Calculations on MgNiTh2N4 [Pmm2] (+4.5% shear strain between [001] and [100]) with mTASK yield a density of states within about 0.2 eV of the Fermi level of 0.144 states/eV per atom. Calculations on AgCuGa [Cc] with SG4 yield a density of states within about 0.2 eV of the Fermi level of 0.286 states/eV per atom. Calculations on TaPd2 [Immm] with SCAN+rVV10 yield a density of states within about 0.2 eV of the Fermi level of 0.553 states/eV per atom and a mean Fermi velocity of 5.367 10⁵ m/s. With GAM, we obtain for V2Ta3 [R-3m] a density of states within about 0.2 eV of the Fermi level of 1.568 states/eV per atom. Calculations on SrMg2AuGa [I4mm] with M06-SX yield a density of states within about 0.2 eV of the Fermi level of 0.428 states/eV per atom. With DFT (r2SCAN), we obtain for Ta4NbTiC3 [P3m1] (remark: doubtful: the k-mesh, or the interpolation on it, may be too coarse) a density of states within about 0.2 eV of the Fermi level of 0.413 states/eV per atom. With TPSS, we obtain for ZnZrNi2 [P4/mmm] (on the lattice of MgZrNi2) a density of states within about 0.2 eV of the Fermi level of 0.779 states/eV per atom and a mean Fermi velocity of 3.367 10⁵ m/s. Calculations on Pd5Au2Cu [I4/mmm] with HSE12 (remark: doubtful) yield a density of states within about 0.2 eV of the Fermi level of 0.454 states/eV per atom. With TM, we obtain for Ge3C [P3m1] a density of states within about 0.2 eV of the Fermi level of 0.193 states/eV per atom and a mean Fermi velocity of 4.864 10⁵ m/s. Calculations on Cu3AsSe3S [R3m] (at 2 GPa) with DFT (PBEsol) yield a density of states within about 0.2 eV of the Fermi level of 0.371 states/eV per atom. With r2SCAN-L, we obtain for B2 RuAl (-1.5% uniaxial strain along [111]) a density of states within about 0.2 eV of the Fermi level of 0.791 states/eV per atom, a mean Fermi velocity of 5.519 10⁵ m/s, a Drude plasma energy (mean over directions) of 7.763 eV, a Drude plasma energy (in the basal plane) of 7.726 eV, a Drude plasma energy (along c) of 7.835 eV and a resistivity times mean free path, ρλ (mean over directions) of 5.590 10⁻¹⁶ Ω m². With PBEsol+SOC, we obtain for Ca2Rh3Li [R-3m] a density of states within about 0.2 eV of the Fermi level of 0.883 states/eV per atom, a largest spin moment on one atom of 0.221 μB and a largest orbital moment on one atom, in size of 0.011 μB. With r2SCAN+rVV10, we obtain for Ir2Au [Fd-3m] (on the lattice of Ni2Au) a density of states within about 0.2 eV of the Fermi level of 1.178 states/eV per atom. Calculations on A15 Cr3Ge (-4.5% biaxial strain in the (111) plane) with SCAN yield a density of states within about 0.2 eV of the Fermi level of 0.711 states/eV per atom. With DFT (LDA), we obtain for YNiSi2 [R-3m] a density of states within about 0.2 eV of the Fermi level of 0.321 states/eV per atom and a mean Fermi velocity of 6.147 10⁵ m/s. Calculations on WRu3N4 [Pmm2] with DFT (LDA) yield a density of states within about 0.2 eV of the Fermi level of 0.631 states/eV per atom. Calculations on WAl [P-6m2] with DFT (LDA) yield a density of states within about 0.2 eV of the Fermi level of 0.609 states/eV per atom and a mean Fermi velocity of 6.425 10⁵ m/s. Calculations on WAl5 [R32] (+1.2% uniaxial strain along [1-100]) with PBEsol+SOC yield a density of states within about 0.2 eV of the Fermi level of 0.264 states/eV per atom. Calculations on Ti4C5 [I4/m] with r2SCAN+SOC yield a density of states within about 0.2 eV of the Fermi level of 0.351 states/eV per atom. With MS-PBEl, we obtain for PtCuAl2 [I-4m2] a density of states within about 0.2 eV of the Fermi level of 0.220 states/eV per atom and a mean Fermi velocity of 8.368 10⁵ m/s. With optB88-vdW, we obtain for MgY2Cu [P4/mmm] (on the lattice of MgY2Ag) a density of states within about 0.2 eV of the Fermi level of 1.162 states/eV per atom and a mean Fermi velocity of 2.452 10⁵ m/s. Calculations on Mo4Pt [R-3m] with DFT (r2SCAN) yield a density of states within about 0.2 eV of the Fermi level of 0.765 states/eV per atom. With HSE12s, we obtain for Ag2CuRu [I-4m2] a density of states within about 0.2 eV of the Fermi level of 0.275 states/eV per atom, a spin polarisation near the Fermi level of -33.32 % and a largest spin moment on one atom of 2.229 μB. With rVV10, we obtain for VReS3Se [P3m1] a density of states within about 0.2 eV of the Fermi level of 0.966 states/eV per atom, a shear modulus (Hill average) of 29.03 GPa, a Young's modulus (Hill average) of 73.25 GPa, an elastic constant C11 of 120.3 GPa, an elastic constant C12 of 19.11 GPa and an elastic constant C13 of 27.62 GPa.